ZnCN2 [P42/mmc], no spin by r2SCAN meta-GGA => heat of formation -0.10 eV atom⁻¹
MnMo17S36 [Amm2] by r2SCAN+rVV10 => volume 18.0 Å³/atom
HfTe4 [No. 11] by r2SCAN+D4 => exfoliation energy 12.7 meV/Å²
Ta2C [No. 64] by r2SCAN meta-GGA => bulk modulus B0 269 GPa
Rb2HgSe2 [No. 12] by r2SCAN+rVV10 => net magnetic moment μ 0.00 μB/atom
NaLaBiScO6 [No. 7] by r2SCAN meta-GGA => volume 13.4 Å³/atom
In8Ga24BiP31 [R3m] by HSEsol => calculated electronic band gap 1.75 eV
ZrTaVCo3Sn2Bi [Cm] by r2SCAN meta-GGA => calculated electronic band gap 1.03 eV
GdY7Si8O28 [No. 1] by PBE0 (remark: the magnetic order is undecided) => max. atomic moment 6.86 μB, magnetic polarization J 0.14 T
TiTa3Si2 [Cmmm], (112) surface by r2SCAN meta-GGA => E_surf 2.66 J/m2
AlPS4 [P-42c] by r2SCAN+rVV10 (remark: no self-trapped carrier was found) => self-trapped hole (STH) binding energy 0.00 eV
CsBaSr2Mg7Al9N16 [P1] by r2SCAN meta-GGA => density 3.95 g/cm³, formation energy with respect to competing phases 10 meV per atom
WTc3C2 [No. 194] by r2SCAN meta-GGA => elastic shear modulus 199 GPa, E 503 GPa
Hf4MoN5 [I4/m] by r2SCAN meta-GGA => volume 11.3 Å³/atom
LiCaV3MoO12 [No. 12] by r2SCAN+rVV10 => heat of formation -2.58 eV atom⁻¹
BAs [No. 186] by HSE06+D3 => heat of formation -0.14 eV atom⁻¹